Simulation summary

Task: estimate the RPBE result for ordered SnSe0.5Te1.5 [Pm, monoclinic] (remark: doubtful).
Answer: density of states within about 0.2 eV of the Fermi level 0.123 states/eV per atom